{"formula": "a-HfO2-coated WSe2 monolayer", "case": "Hf atom (bonded to 5 O at 1.96 to 2.16 Å; 2.2 Å from the defect's centre; 2.1 Å into the amorphous HfO2 from the interface) at an O vacancy (charge +2; 4.2 Å into the amorphous HfO2 from the interface) in a stack", "xc": "PBEsol ΔSCF on HSE06+D3(BJ) geometries", "remark": "atoms' shifts narrowly missed their lab check; one small model of the interface; atoms move off their sites; the frozen core made Hf's shifts 21% too large in test molecules", "core-level shift (CLS) of Hf 4f from its mean binding energy inside the pristine (defect-free) amorphous HfO2 [eV]": 0.28, "ΔE_init(Hf 4f) relative to the mean binding energy inside defect-free a-HfO2 [eV]": 0.30, "core-hole relaxation contribution to the Hf 4f chemical shift vs. the defect-free a-HfO2 interior average [eV]": -0.02}
{"formula": "monoclinic HfO2", "sg": "#14", "case": "interstitial copper next to hafnium-site lanthanum, charge +2, atom: Hf with 7 O at 2.04 to 2.21 Å and 1 Cu at 2.58 Å, 2.6 Å from the defect", "xc": "PBEsol ΔSCF on r2SCAN geometries", "remark": "such values missed their lab check, which had only other elements; the frozen core may make Hf's shifts 10 to 20% too large", "Hf 4f BE shift vs. pristine crystal [eV]": 0.42}
{"formula": "HfO2/SiO2/Si(001)", "case": "Hf atom (bonded to 7 O at 1.96 to 2.40 Å; 0.3 Å into the amorphous SiO2 from the SiO2/HfO2 interface nearest the channel's lower face) in a stack", "xc": "HSE06 ΔSCF", "remark": "atoms' shifts narrowly missed their lab check; one small model of the interface; a final state kept from drawing electrons into an empty level; the frozen core made Hf's shifts 21% too large in test molecules; includes this model's interface dipole", "Hf 4f core-electron binding energy shift (ΔCEBE), with the a-HfO2 interior average set to zero [eV]": 0.05}
{"formula": "HfO2/SiO2 on Si0.75Ge0.25(001) strained to Si", "case": "Hf atom (bonded to 5 O at 1.89 to 2.19 Å; 2.8 Å into the amorphous HfO2 from the SiO2/HfO2 interface nearest the channel's lower face) in a stack", "xc": "r2SCAN ΔSCF on HSE06 geometries", "remark": "atoms' shifts narrowly missed their lab check; one small model of the interface; the alloy is an ordered stand-in; a final state kept from drawing electrons into an empty level; the frozen core made Hf's shifts 21% too large in test molecules", "Hf 4f core-electron binding energy shift (ΔCEBE), with the a-HfO2 interior average set to zero [eV]": -0.07}